crystal	system	functional	remark	result
Pd-doped Σ19 (116)[1-10] symmetric tilt grain boundary in bcc Mo	one impurity atom per 0.61 nm²	RPBE	the same calculation in r2SCAN missed its lab check	impurity segregation energy from substitutional solution in bulk molybdenum, energetically most favourable site (negative if bound) -1.30 eV
Sn at the coincidence interface of Mo(001) with TiN(001)	substituting for Mo 3.0 Å from the interface plane, one solute atom per 0.79 nm², matched at 8:9 surface cells, rotated by 45°, TiN strained by -0.7% and -0.7%	DFT (r2SCAN)	not checked against measurements; an idealized interface, with no sites tried inside the TiN	solute binding energy relative to a substitutional site in bulk Mo, negative if bound -0.44 eV